First-principles data

compound; symmetry; functional; remark; result
K5AgO2Po; P4/mmm; HISS; -; minimum optical phonon frequency ω_min at the Γ point (imaginary modes negative) 60.38 cm^-1
Y4Ag4Se3STe4; Pm; r2SCAN+SOC; doubtful; m_e* 0.63 m0